RbNaZnS2 [C2/c] (+1.8% shear strain between [010] and [100]) was studied in RS-DDH+SOC, where its theoretical min. direct gap equals 4.230 eV.
Within DFT-PBEsol, S4SnZn3 [No. 121] is found to have a theoretical min. direct gap of 1.595 eV.
KScSeTe [R3m] was studied in DFT-PBEsol, where its theoretical min. direct gap equals 1.340 eV.
Pb4S2SeTe [No. 160] was studied in SOGGA11-X, where its theoretical min. direct gap equals 2.130 eV.
Within DFT-HSE06, InAl3AsSb3 [Cm] (+2% biaxial strain in the (001) plane) is found to have a theoretical min. direct gap of 0.875 eV, a strain-induced change in total energy of 7.177 meV per atom and a ⟨σ∥⟩ (tension positive) of 1.952 GPa.
CsH6IrPb [No. 156] was studied in DD-RSH-CAM, where its theoretical min. direct gap equals 3.882 eV.
Within optB88-vdW, InGaSSe [R3m] is found to have a theoretical min. direct gap of 0.557 eV.
Within DFT-HSE06, Pb2MgSSe2 [Imm2] (on the lattice of Pb2CdSSe2) is found to have a theoretical min. direct gap of 1.730 eV.